Q: What does r2SCAN give for Y- and P-codoped o-HfO₂ (Pca2₁), Y at 3.12% and P at 3.12% of the cation sublattice (stress-free, one quasi-random Hf30YPO64 cell, single domain, axis 1 the long one and 3 along the polarization as counted from fluorite) (remark: not checked against measurements)?
A: The piezoelectric constant d33 is -1.0 pm/V, the piezoelectric constant d31 is -4.9 pm/V, the piezoelectric constant d32 is -2.0 pm/V, the piezoelectric constant d15 is -3.5 pm/V, the piezoelectric constant d24 is 6.9 pm/V and the piezoelectric constant d33,f of a clamped film (along c) is -3.10 pm/V.

Task: estimate the r²SCAN+rVV10 result for wurtzite Zn₀.₆₇Mg₀.₃₃O doped with 16.7% Sr on the cation sites (stress-free, one quasi-random Zn24Mg16Sr8O48 cell, single domain) (remark: this method missed its lab check).
Answer: piezoelectric constant d33 20.2 pm/V, piezoelectric constant d31 -9.7 pm/V, piezoelectric constant d15 -17.0 pm/V and piezoelectric constant d33,f of a clamped film (along c) 9.02 pm/V

Task: estimate the PBEsol result for Li/Ga co-substituted wurtzite ZnO with cation-site fractions of 16.7% Li and 16.7% Ga (stress-free, one quasi-random Zn32Li8Ga8O48 cell, single domain) (remark: the same calculation in r2SCAN+rVV10 missed its lab check).
Answer: piezoelectric constant d33 12.7 pm/V, piezoelectric constant d31 -6.0 pm/V, piezoelectric constant d15 -12.9 pm/V and piezoelectric constant d33,f of a clamped film (along c) 7.04 pm/V

Task: estimate the r²SCAN+rVV10 result for wurtzite Al0.67Sc0.33N with Ca on 8.33% of the cation sites and Ti on 8.33% of the cation sites (stress-free, one quasi-random Al24Sc16Ti4Ca4N48 cell, single domain) (remark: this method missed its lab check; uncertain, as one strain is very soft; functionals disagree widely).
Answer: piezoelectric constant d33 41.8 pm/V

Task: estimate the r²SCAN+rVV10 result for Hf₀.₇₅Zr₀.₂₅O₂:Ga (Pca2₁, 12.5% cation-site substitution, 3.12% of O sites vacant for charge balance) (stress-free, one quasi-random Hf21Zr7Ga4O62 cell, single domain, axis 1 the long one and 3 along the polarization as counted from fluorite) (remark: not checked against measurements).
Answer: piezoelectric constant d33 -2.0 pm/V, piezoelectric constant d31 -3.0 pm/V, piezoelectric constant d32 -2.2 pm/V, piezoelectric constant d15 -2.6 pm/V, piezoelectric constant d24 8.4 pm/V and piezoelectric constant d33,f of a clamped film (along c) -3.48 pm/V